DFT results

Q: What does r²SCAN give for ZrIrPdGa in I$\bar{4}$m2, No. 119?
A: The E$_{form}$ is -0.79 eV/atom.

Q: What does r²SCAN+rVV10 give for Li$_2$RbPSe$_4$ in I$\bar{4}$2m?
A: The minimum P–Se interatomic distance is 2.21 Å, the minimum Li–Se interatomic distance is 2.67 Å and the minimum Rb–Se interatomic distance is 3.32 Å.

Task: estimate the r²SCAN result for Sr$_{6}$MgAu in Amm2, No. 38.
Answer: ρ 3.35 g/cc

Q: What does HSE06 give for Sc3NTe3 in P21/c?
A: The calculated E$_{gap}$ is 1.28 eV.

Q: What does r²SCAN+rVV10 shifted to the HSE06 gap give for C$_{6}$H$_{5}$O$_{3}$N in P2$_{1}$, No. 4?
A: The refractive index n (λ → ∞) is 1.81, the clamped-ion dielectric permittivity ε(∞) is 3.26, the n at 589 nm is 1.87, the zero-frequency electronic birefringence Δn(0) is 0.361, the 589 nm birefringence is 0.406 and the Abbe no. is 16.

Q: What does r²SCAN give for MoRhPt$_{2}$ in I$\bar{4}$m2, No. 119?
A: The N(E$_{F}$) with SOC is 0.88 per eV per atom.

Q: What does r²SCAN+U give for Sr$_{6}$CaMn$_{4}$O$_{13}$ in P2$_{1}$, No. 4?
A: The largest sphere-integrated spin magnetic moment is 3.09 Bohr magnetons, the mean spin splitting ⟨ΔE$_{s}$⟩ of the filled bands (topmost 1 eV) is 0.005 eV, the average spin splitting within 1 eV above the conduction band minimum is 0.004 eV and the ΔE (lowest non-altermagnetic order minus lowest altermagnetic order) is 0.9 meV per magnetic atom.

Q: What does HSE06 give for CsCuFe$_{2}$Cl$_{8}$ in C2/m, No. 12?
A: The calculated minimum direct band gap is 1.65 eV.

Task: estimate the r²SCAN+rVV10 result for Ca$_{4}$Bi$_{2}$S in I4/mmm, No. 139.
Answer: volume per atom 31.5 A^3/atom

Q: What does HSE06 give for Rb$_{2}$HoTmSe$_{4}$ in P2/m, No. 10 (remark: 4f levels left out)?
A: The calculated minimum direct band gap is 2.73 eV.

Q: What does r²SCAN give for CaCu$_{2}$Al$_{3}$ in P6/mmm, No. 191?
A: The elastic stiffness C11 is 166 GPa, the elastic stiffness C12 is 41.2 GPa, the elastic stiffness C13 is 46.6 GPa, the elastic stiffness C33 is 206 GPa and the elastic stiffness C44 is 73.1 GPa.

Q: What does r²SCAN+rVV10 give for C$_{26}$H$_{20}$N$_{2}$O$_{2}$S$_{4}$ in P$\bar{1}$, No. 2?
A: The calculated E$_{gap}$ is 0.85 eV.

Task: estimate the r²SCAN+rVV10 result for Ca$_{4}$Bi$_{2}$N in I4/mmm, No. 139.
Answer: N(E$_{F}$) with SOC 0.42 per eV per atom

Q: What does r²SCAN give for Ni2Rh2GeSi in P4mm?
A: The V$_{zz}$(Ni) is 1.99 ×10²¹ V/m², the Ni-site field-gradient asymmetry parameter is 0.51, the absolute value of eQV_zz/h at the nickel nucleus is 7.78 MHz, the highest-frequency Ni NQR line is 4.06 MHz, the V$_{zz}$(Ge) is -4.13 ×10²¹ V/m² and the Ge-site field-gradient asymmetry parameter is 0.00.

Q: What does r²SCAN give for Ni$_{5}$PdPt$_{4}$ in P4/mmm, No. 123?
A: The E$_{form}$ is -0.10 eV/atom.

Q: What does r²SCAN+U give for CeVO$_{3}$ in P2$_{1}$/c, No. 14?
A: The electron effective mass m* is 11.00 m_0.

Task: estimate the r²SCAN result for RaZnCm$_{2}$S$_{5}$ in I4/mcm, No. 140.
Answer: average QTAIM atomic volume of Ra 28.8 Å3, average QTAIM atomic volume of Zn 12.5 Å3, average Bader volume of Cm 19.0 Å3 and average QTAIM atomic volume of S 26.4 Å3

Q: What does r²SCAN+rVV10 give for SrLaCuTeS$_{2}$ in Cmcm, No. 63?
A: The V$_{zz}$(Sr) is -3.94 ×10²¹ V/m², the Sr-site field-gradient asymmetry parameter is 0.20, the absolute value of eQV_zz/h at the strontium nucleus is 29.0 MHz, the highest-frequency Sr NQR line is 4.82 MHz, the V$_{zz}$(La) is 7.43 ×10²¹ V/m² and the La-site field-gradient asymmetry parameter is 0.50.

Task: estimate the r²SCAN+rVV10 shifted to the HSE06 gap result for Rb$_{3}$Ac$_{3}$NpS$_{8}$ in R$\bar{3}$m, No. 166.
Answer: ordinary index n$_{o}$ at 589 nm (E ⊥ c) 2.12 and refractive index n in the crystallographic c direction at λ = 589 nm 1.98

Q: What does r²SCAN give for Ir$_{6}$Zn$_{5}$Sn in Immm, No. 71?
A: The L* value is 73, the CIE a* is -2, the color parameter b* is -1 and the colour coordinate C* (CIELAB) is 2.

Task: estimate the r²SCAN+rVV10 shifted to the HSE06 gap result for Ca$_{2}$ZnBiAs in P2$_{1}$/m, No. 11.
Answer: refractive index n (λ → ∞) 3.41, clamped-ion dielectric permittivity ε(∞) 11.6, n at 589 nm 4.43, zero-frequency electronic birefringence Δn(0) 0.699, 589 nm birefringence 0.493 and threshold energy for direct absorption of 1 per micrometer 0.91 eV

Task: estimate the r²SCAN+rVV10 shifted to the HSE06 gap result for EuHgSnS$_{4}$ in Ama2, No. 40.
Answer: refractive index along the a axis at 589 nm 2.30, real part of the refractive index for E ∥ b at 589 nm 2.43 and refractive index n in the crystallographic c direction at λ = 589 nm 2.83

Q: What does r²SCAN+rVV10 give for K(NH3)OH in C2/m?
A: The electron effective mass m* is 0.50 m_0.

Task: estimate the r²SCAN result for LiGd$_{4}$AuO$_{8}$ in Cmmm, No. 65.
Answer: per-atom electron population of the occupied O(2p) states 4.9 and occupied O 2p band center relative to the valence band maximum -2.00 eV